Simulation summary

r²SCAN gives BeAg2PbO4 in I-4, #82 an electronic density of states near the Fermi level (within about 0.2 eV) of 0.406 states/eV per atom. r²SCAN+rVV10 predicts that SrMgO4 in C2, #5 (remark: doubtful: it includes the strain energy of another functional's geometry) has a heat of formation of -1.93 eV atom⁻¹. GGA-PBEsol predicts that AgTeF6 in Fm-3m, #225 has an electronic density of states near the Fermi level (within about 0.2 eV) of 0.161 states/eV per atom, a Voigt–Reuss–Hill shear modulus of 11.64 GPa, an E_Hill of 32.20 GPa, an elastic tensor component C11 of 92.14 GPa, an elastic tensor component C12 of 22.65 GPa and an elastic tensor component C44 of 4.39 GPa. WC gives BaScAl in P4/nmm, #129 (constrained to the BaScSn lattice) a calculated energy band gap of 0.00 eV.